DFT results

transition-state theory on rev-vdW-DF2//r²SCAN+rVV10 predicts that tricarbonyl(trimethylenemethane)ruthenium adsorbed on a full inhibitor layer of tris(dimethylamino)(methyl)silane (bound by SiMe(NMe2)3 + H* → SiC5H15N2* + C2H7N; 1.4 per nm²), less one molecule per cell, on amorphous SiO2 film surface with an areal OH density of 4.1/nm² (1.45 nm² periodic slab model) (remark: not checked against measurements; one patch of a glass that a learned potential made; the slab has a lower form; with estimated vibrations) has an Ea(molecular desorption, 250 °C) in the Arrhenius rate law of 0.58 eV, a log10 of the molecular desorption rate constant in s⁻¹ at 150 °C of 10.6, a log10 of the molecular desorption rate constant in s⁻¹ at 250 °C of 12.0 and a log10 of the molecular desorption rate constant in s⁻¹ at 350 °C of 12.8.